Calculated properties

Q: What does DFT-PBEsol give for Al4 Sr1 in I4/mmm, #139 (in the SrGa4 lattice)?
A: The ρλ figure of merit for c-axis transport is 47.91 10⁻¹⁶ Ω m².

Q: What does DFT (LDA) give for Al1 Ga1 In4 N6 in P3m1, #156 (+1% uniaxial deformation along [11-20])?
A: The volume is 14 Å^3/atom.

Task: estimate the DFT-PBE result for Cd1 Mn1 Te2 in R3m, #160 (-2.25% uniaxial deformation along [11-20]) (remark: not the ground state).
Answer: lattice constant c 22.42 Å, mass density 5.186 g/cm³, mean nearest-neighbour distance 2.765 Å, shortest center-to-vertex distance in the Te coordination polyhedron 2.727 Å, first-shell Te bond distance (max.) 2.861 Å and mean transverse normal strain 0.771 %

Task: estimate the PBE+D3(BJ) result for ordered MoSe1.25Te0.75 in Pm, #6 ((001)-plane biaxial strain: -1.5%) (remark: doubtful).
Answer: static dielectric constant 17

Q: What does DFT-r2SCAN give for Pb2ZrTiO6 in P4/mmm (started as P4/mmm)?
A: The E_form is -2.6 eV per atom.

Q: What does GFN1-xTB (tight binding) give for ordered W0.75Mo0.25S2 in P-6m2, #187?
A: The volume is 17 Å^3/atom.

Task: estimate the DFT-PBE result for C1 Ge1 O4 in P4/nbm, #125 (remark: doubtful).
Answer: electronic density of states near the Fermi level (within about 0.4 eV) 0.384 states/eV per atom

Q: What does DFT-PBEsol give for In2 Mn1 O4 in Fd-3m, #227?
A: The computed bandgap energy is 0.1 eV.